Simulation summary

DFT (r2SCAN) predicts that Rh5CoTi6 (Cmmm) has a number of 3d electrons per titanium atom in filled states of 2.8, a normalized first moment of the occupied Ti 3d projected density of states about EF of -2.72 eV, a number of 3d electrons per cobalt atom in filled states of 7.8, a normalized first moment of the occupied Co 3d projected density of states about EF of -2.78 eV, a number of 4d electrons per rhodium atom in filled states of 8.3 and a normalized first moment of the occupied Rh 4d projected density of states about EF of -3.70 eV.